Computed values

Compound & System & Method & Remark & Result \\
\hline
α-cristobalite SiO₂(101) with a surface OCH₃ density of 4.9 nm⁻² & etch step (*O)3Si(OCH3) + H2O(g) → (*O)3Si(OH) + CH3OH(g) (H2O replacing OCH3), 1.63 nm² surface cell & transition-state theory on HSE06-D3(BJ)//r2SCAN+rVV10 with a ωB97M-V cluster correction & r2SCAN+rVV10 missed its lab check on barriers & log base 10 of the number of barrier crossings per second per open site from the gas at 25 °C and 1 Torr -18.1; log base 10 of the number of barrier crossings per second per open site from the gas at 250 °C and 1 Torr -9.6; log base 10 of the number of barrier crossings per second per open site from the gas at 600 °C and 1 Torr -5.0; log10 of the forward rate constant (s⁻¹) at 25 °C, starting from the adsorbed reactant -14.6; log10 of the forward rate constant (s⁻¹) at 250 °C, starting from the adsorbed reactant -3.7; log10 of the forward rate constant (s⁻¹) at 600 °C, starting from the adsorbed reactant 2.1 \\
clean Ge(111)-2×2 with adatoms & reaction H2Se(g) → SeH* + H* (dissociative adsorption; SeH goes to the Ge adatom and H to the Ge rest atom) at an adatom and the nearest rest atom (bare Ge and bare Ge), 1.66 nm² cell & transition-state theory on RPBE//r2SCAN+rVV10 & r2SCAN+rVV10 missed its lab check on barriers & decadic logarithm of the rate per available site in 1/s, from the gas phase over the barrier, at 1 Torr and 300 °C 0.4; decadic logarithm of the rate per available site in 1/s, from the gas phase over the barrier, at 1 Torr and 400 °C 0.6; decadic logarithm of the rate per available site in 1/s, from the gas phase over the barrier, at 1 Torr and 500 °C 0.8 \\